Formula & Space group & System & Theory & net magnetic moment μ [μB per atom] \\
\hline
PuGa2 & #227 & - & DFT-PBEsol & 1.82 \\
Ce2O2S(11-20) slab & #164 & film thickness 3.9 Å & DFT-PBEsol & 0.40 \\
Mn2Rh3Si(010) slab & #65 & film thickness 18.9 Å & DFT-PBEsol & 1.46 \\
Sr2VInAl2S8 & #111 & - & SCAN & 0.14 \\
Ti3IrCo2 & P-3m1 & - & vdW-DF-cx & 0.32 \\
CrAlSe3 & #36 & - & DFT-r2SCAN & 0.60 \\
BaCaCoN2 & #12 & - & WC & 0.22 \\
SmPtSi & #109 & - & rev-vdW-DF2+U+SOC & 1.78 \\